Calculated properties

We ran harmonic transition-state theory on RPBE//rev-vdW-DF2 on (CH3)3CNH2* → CH3C(CH2)(CH3)NH2* + H* on Mo(110) already carrying 5.3 × 10¹⁴ Br adatoms/cm² (in-plane cell area 1.12 nm²) (remark: the layer rearranges into a higher form than its reference, and a lower one may exist; any barrier to entering the layer is left out; may be too fast, as any rise to the separated fragments isn't counted) and found that its log10 of the probability of reaction per impinging gas molecule at 300 °C, provided the layer does not block it is -18.2.